Simulation summary

According to r²SCAN, Ba2Ca3Al5Sn (P-6m2) has a modulus of rigidity of 26.3 GPa, a tensile modulus of 64.6 GPa, a Poisson's ratio σ of 0.23, a ρ of 3.49 g/cm³, a modulus of hydrostatic compression of 39.0 GPa and a universal anisotropy of 0.06. At the r²SCAN+rVV10 level, RbSb (P21/c) shows a modulus of rigidity of 6.6 GPa, a tensile modulus of 17.5 GPa, a Poisson's ratio σ of 0.32, a ρ of 4.16 g/cm³, a modulus of hydrostatic compression of 16.2 GPa and a universal anisotropy of 1.7. Measurements on RbSb (phase not stated) find a density of 4.08 g/cm³ (X-ray). At the r²SCAN+U+rVV10 level, InVSbF6 (P3) shows a modulus of rigidity of 10.8 GPa, a tensile modulus of 27.9 GPa, a Poisson's ratio σ of 0.29, a ρ of 4.59 g/cm³, a modulus of hydrostatic compression of 10.9 GPa and a universal anisotropy of 5.5. At the r²SCAN level, Y4ZnAl3 (P4/mmm) shows a modulus of rigidity of 36.0 GPa, a tensile modulus of 91.4 GPa, a Poisson's ratio σ of 0.27, a ρ of 4.49 g/cm³, a modulus of hydrostatic compression of 66.3 GPa and a universal anisotropy of 4.5. According to r²SCAN, Ba2Pt6GeB (R-3m) has a modulus of rigidity of 28.1 GPa, a tensile modulus of 78.6 GPa, a Poisson's ratio σ of 0.40, a ρ of 13.1 g/cm³, a modulus of hydrostatic compression of 122 GPa and a universal anisotropy of 1.0. At the r²SCAN level, FeAlSi2 (Cmcm) shows a modulus of rigidity of 98.4 GPa, a tensile modulus of 246 GPa, a Poisson's ratio σ of 0.25, a ρ of 4.50 g/cm³, a modulus of hydrostatic compression of 164 GPa and a universal anisotropy of 0.39. At the r²SCAN level, ScMgIr2 (P4/mmm) shows a modulus of rigidity of 85.6 GPa, a tensile modulus of 220 GPa, a Poisson's ratio σ of 0.28, a ρ of 12.1 g/cm³, a modulus of hydrostatic compression of 168 GPa and a universal anisotropy of 0.08. According to r²SCAN, Ba3ScZn4 (P4/mmm) has a modulus of rigidity of 18.7 GPa, a tensile modulus of 46.8 GPa, a Poisson's ratio σ of 0.25, a ρ of 5.16 g/cm³, a modulus of hydrostatic compression of 30.7 GPa and a universal anisotropy of 0.44. At the r²SCAN level, BiPtSbO6 (P-31c) shows a modulus of rigidity of 65.0 GPa, a tensile modulus of 171 GPa, a Poisson's ratio σ of 0.32, a ρ of 8.59 g/cm³, a modulus of hydrostatic compression of 147 GPa and a universal anisotropy of 0.50. According to r²SCAN, LaCuO2 (P6_3/mmc) has a modulus of rigidity of 26.6 GPa, a tensile modulus of 73.8 GPa, a Poisson's ratio σ of 0.39, a ρ of 5.38 g/cm³, a modulus of hydrostatic compression of 107 GPa and a universal anisotropy of 3.5. Measurements on LaCuO2 (delafossite, rhombohedral, R-3m) find a bulk modulus of 154 GPa (powder, high-pressure XRD). At the r²SCAN level, YNiPt (Imma) shows a modulus of rigidity of 66.6 GPa, a tensile modulus of 175 GPa, a Poisson's ratio σ of 0.31, a ρ of 11.3 g/cm³, a modulus of hydrostatic compression of 155 GPa and a universal anisotropy of 0.25. At the r²SCAN level, Sc3Ta2C4 (C2/m) shows a modulus of rigidity of 123 GPa, a tensile modulus of 295 GPa, a Poisson's ratio σ of 0.20, a ρ of 7.47 g/cm³, a modulus of hydrostatic compression of 160 GPa and a universal anisotropy of 0.27. At the r²SCAN level, Ag3SnF7 (Cm) shows a modulus of rigidity of 9.8 GPa, a tensile modulus of 27.9 GPa, a Poisson's ratio σ of 0.42, a ρ of 6.08 g/cm³, a modulus of hydrostatic compression of 56.3 GPa and a universal anisotropy of 2.4. According to r²SCAN, SrSbO2F (P2_1/m) has a modulus of rigidity of 17.4 GPa, a tensile modulus of 45.1 GPa, a Poisson's ratio σ of 0.29, a ρ of 4.58 g/cm³, a modulus of hydrostatic compression of 30.0 GPa and a universal anisotropy of 5.6. According to r²SCAN+rVV10, K2TeCl6 (P21/c) has a modulus of rigidity of 5.6 GPa, a tensile modulus of 14.9 GPa, a Poisson's ratio σ of 0.33, a ρ of 2.72 g/cm³, a modulus of hydrostatic compression of 14.0 GPa and a universal anisotropy of 1.4. In the lab, K2TeCl6 (phase not stated) shows a density of 2.645 g/cm³. At the r²SCAN level, Hf2Rh3Sn (P-3m1) shows a modulus of rigidity of 27.2 GPa, a tensile modulus of 77.7 GPa, a Poisson's ratio σ of 0.43, a ρ of 12.7 g/cm³, a modulus of hydrostatic compression of 178 GPa and a universal anisotropy of 5.1.